crystal; symmetry; method; result
CoLi4SiO6; C2; r2SCAN+U shifted to the HSE06 gap; "E_onset (direct absorption, α = 1/μm) 2.87 eV; computed energy difference ΔE (absorption onset minus band gap) 0.09 eV; E_onset (direct absorption, α = 10/μm) 3.56 eV; 589 nm absorption coefficient due to k-conserving transitions 0.00 per μm; η_max of an ideal 0.5 μm thick solar cell (direct transitions only) 5.9 %"
Er2Co(SO4)2(TeO3)2; P-1; r2SCAN+U; Curie–Weiss temperature excluding 4f moments -1.8 K
MoNaSbO5; P21/c; r²SCAN; bulk modulus B 42 GPa
CdKSbBr6; P312; r2SCAN+rVV10; "m_n* parallel to the (001) plane 1.2 m_0; c-axis electron effective mass 0.86 m_0"